A vacancy of Al in alpha-Al2O3 in R-3c (charge 0, spin 3/2, about C3 symmetry, nucleus: Al with 6 O at 1.82 to 1.98 Å, 1.93 Å from the atom with the most spin, mean of 3 alike) was studied in DD-PBE0 on HSE06 geometries (remark: the ground state is unsure; the isotropic part lacks core polarization), where its isotropic ²⁷Al HFCC equals -8.45 MHz and its ²⁷Al anisotropic hyperfine constant b (A∥ = a + 2b) equals 0.51 MHz.